Compound	Space group	Functional	Remark	Formation enthalpy [eV atom⁻¹]	lab value
MgCdZn4O6	P3m1	PBEsol	-	-1.6	-
YZrSb2	R-3m	r²SCAN+SOC	-	-1.1	-
Zr8FeNiCo2	P422	TM	-	-0.2	-
AlB3P2Sb2	Cmm2	PBEsol	-	0.2	-
TiNb2Ga	P4/mmm	HSE06	doubtful: it includes the strain energy of another functional's geometry	-0.3	-
ThCr2Si2-type BaRu2As2	I4/mmm	optB86b-vdW	-	-0.7	-
SnCSi6	Pmm2	PET-OMat-S (machine-learned potential)	-	0.3	-
MgCd2S2Te	P3m1	SevenNet-l3i5 (machine-learned potential)	-	-0.8	-
Rb4RuO4	C2/m	HSE06	-	-1.2	-
LaN	P63/mmc	SevenNet-0 (machine-learned potential)	-	-1.4	LaN (Fm-3m): formation enthalpy = -71.5 kcal/mol (298 K)
CaScTaPt2	I-4m2	PET-MAD-S 1.6 (machine-learned potential)	-	-0.8	-
NbNiGe	I4/mmm	vdW-DF-cx	doubtful: it includes the strain energy of another functional's geometry	-0.5	-